DFT-HSE06 predicts that a (100) film of MgAgCu₂ (~10 Å slab cut parallel to the {110} planes of the tetragonal parent structure) has a work function of 3.80 eV.
BEEF-vdW predicts that the Hf₂RuAl₃(101̄0) surface [P6₃/mmc] (4.5 Å thick film) has a work function of 3.84 eV.